formula & symmetry & functional & mean atomic volume [Å³ per atom] \\
\hline
PdAg2Au & I4/mmm & r²SCAN & 17 \\
HfCu$_2$Zn$_{10}$ & Fmmm, #69 & r²SCAN & 14 \\